{"compound": "single Al-for-Ir substitution 0.6 Å under the terminating Si plane of IrSi(011)", "system": "axes b < a < c, Al relaxes off the site", "method": "rev-vdW-DF2", "vertical offset of Al above the highest atoms of the clean substrate [Å]": 0.35, "off-centre displacement of the aluminum atom [Å]": 1.05, "minimum Al–Ir interatomic distance [Å]": 2.50, "minimum Al–Si interatomic distance [Å]": 2.64, "Bader charge on Al [e]": 1.38, "maximum host-atom displacement [Å]": 0.40}
{"compound": "substitutional Al at a lattice site 0.8 Å below the stepped Ru(10-15) surface", "method": "rev-vdW-DF2", "vertical offset of Al above the highest atoms of the clean substrate [Å]": -0.58, "off-centre displacement of the aluminum atom [Å]": 0.23, "minimum Al–Ru interatomic distance [Å]": 2.65, "Bader charge on Al [e]": 1.52, "maximum host-atom displacement [Å]": 0.05}
{"compound": "Ni/Si-terminated NiSi(010) with one Ni atom 5.0 Å below the surface replaced by Al", "system": "axes b < a < c", "method": "rev-vdW-DF2", "vertical offset of Al above the highest atoms of the clean substrate [Å]": -4.92, "off-centre displacement of the aluminum atom [Å]": 0.12, "minimum Al–Si interatomic distance [Å]": 2.44, "minimum Al–Ni interatomic distance [Å]": 2.56, "Bader charge on Al [e]": 1.87, "maximum host-atom displacement [Å]": 0.23}